Compound	System	Method	Remark	Result
amorphous Ga-Zn oxide (Ga:Zn = 1:2)	O atom (bonded to 3 Zn; 3.53 Å from the defect) at an O vacancy (charge +2; the missing O was bonded to 1 Ga and 3 Zn; nearest metals Zn at 2.3 Å, Zn at 2.8 Å, Zn at 3.3 Å, Zn at 3.3 Å and Zn at 3.6 Å)	LAK on r2SCAN geometries	such values missed their lab check; a learned potential made the glass; includes a lasting rearrangement of the glass	electric quadrupole coupling constant C_Q of the O-17 nucleus 5.29 MHz
H in place of one Si atom 5.4 Å below the Si-terminated C49-TiSi2(021) surface	axes a < c < b, H sits at the side of the vacancy, whose formation is included	RPBE on rescaled rev-vdW-DF2 geometries	the same calculation in rev-vdW-DF2 missed its lab check on pure metals; the real surface would probably be partly covered by its own adatoms	energy to substitute H for Si, with H from ½ H2(g) and Si returned to Si(s) 1.50 eV